{"formula": "amorphous Ga2O3", "case": "O atom (bonded to 3 Ga; 2.87 Å from the defect) at an O vacancy (charge 0; the missing O was bonded to 3 Ga; nearest metals Ga at 1.5 Å, Ga at 1.7 Å, Ga at 2.2 Å, Ga at 3.3 Å and Ga at 3.5 Å)", "xc": "r²SCAN", "remark": "not checked against measurements; a learned potential made the glass; with the core hole its sign may differ", "O 1s BE shift (initial state only) vs. mean O BE of the defect-free film [eV]": 0.30, "O 1s binding energy shift without final-state effects, relative to the same atom in the absence of the defect [eV]": -0.12}
{"formula": "one Mo adatom on free-standing monolayer 1H-MoS2 with two S vacancies, one per face at the closest possible separation, under 4% biaxial tensile strain", "case": "at the transition state for crossing the sheet", "xc": "r2SCAN+rVV10", "sheet deformation energy [eV]": 1.89}